Simulation summary

Formula  Symmetry  Case  Method  Remark  Result
CH3CC/Al3Sc(111) with mixed Al/Sc termination  -  -  rev-vdW-DF2  -  d_min(C–Al), adsorbate C to surface Al 1.96 angstrom; d_min(C–Sc), adsorbate C to surface Sc 2.35 angstrom; length of the longest C-C bond within the adsorbed species 1.52 angstrom; longest C–H bond in the adsorbed species 1.11 angstrom
Si  No. 227  ordered alloy with As on 1 of 16 Si sites, neutral Si15As supercell, space group F-43m, uniaxial tension along [111], all other stress components relaxed  DFT-r2SCAN  -  d(Si–As) of the most stretched bond at tensile strain ε = 0% 2.438 angstrom; d(Si–As) of the most stretched bond at tensile strain ε = 1% 2.453 angstrom; d(Si–As) of the most stretched bond at tensile strain ε = 2.5% 2.479 angstrom; d(Si–As) of the most stretched bond at tensile strain ε = 5% 2.531 angstrom; d(Si–As) of the most stretched bond at tensile strain ε = 7.5% 2.595 angstrom; d(Si–As) of the most stretched bond at tensile strain ε = 10% 2.675 angstrom
ZrO2 (polar orthorhombic Pca2₁) doped with La on 6.25% of the cation sublattice and charge-balanced by vacancies on 1.56% of O sites  -  ε_biax = -1%, (111) film, one Zr30La2O63 SQS, monodomain, axes: 1 long, 3 along P (P = 0 in fluorite)  DFT (LDA)  not checked against measurements  piezoelectric strain coefficient d33,f of a clamped thin film, normal to the film plane -3.77 pm/V
hydroxylated α-cristobalite SiO2(101) with 4.9 single silanols per nm²  -  reaction O-Hf(NEtMe)3* + H2O2 → O-Hf(NEtMe)2(OOH)* + HNEtMe (co-reactant's ligand exchange; following O-H* + Hf(NEtMe)4 → O-Hf(NEtMe)3* + HNEtMe; the grafted Hf is bonded to one O and one OH of the surface), 1.63 nm² supercell  transition-state theory on ωB97M-V//r2SCAN+rVV10  r2SCAN+rVV10 missed its lab check on barriers; a barrierless path may exist  common logarithm of the rate constant in s⁻¹ for the adsorbed reactant to cross the barrier at 100 °C 9.8; common logarithm of the rate constant in s⁻¹ for the adsorbed reactant to cross the barrier at 200 °C 10.3; common logarithm of the rate constant in s⁻¹ for the adsorbed reactant to cross the barrier at 300 °C 10.6; common logarithm of the rate constant in s⁻¹ for the adsorbed reactant to cross the barrier at 400 °C 10.8